First-principles data

PBEsol with a finer k-mesh on r2SCAN+rVV10 geometries gives (001)-oriented polar orthorhombic Hf₀.₅Zr₀.₅O₂ (space group Pca2_1) between short-circuited nitrogen-terminated TiN(111) electrodes (8 cation planes thick, ordered alloy, rock-salt TiN strained to fit the film, abrupt single-domain model, polarization counted from cubic fluorite, with 1 O removed for each outermost cation at its top interface, polarized away from the top interface) (remark: not checked against measurements; an electrode reconstructed in the reference capacitor; includes any change in the interface's reconstruction) an energy change from the stoichiometric interface (relative to O2 at 0 K, uncorrected) of 1.12 eV per O removed.

r2SCAN+rVV10 gives a shorted capacitor of polar (Pca21) Hf0.5Zr0.5O2 (111) between Pt(111) electrodes (6 cation planes thick, ordered alloy, fcc Pt strained to fit the film, abrupt single-domain model, polarization counted from cubic fluorite, with 1 O removed for each outermost cation at its top interface, polarized toward the top interface) (remark: not checked against measurements; an electrode reconstructed; the film became polar in the plane at an interface; an electrode reconstructed in the reference capacitor; includes any change in the interface's reconstruction) an energy change from the stoichiometric interface (relative to O2 at 0 K, uncorrected) of 3.66 eV per O removed.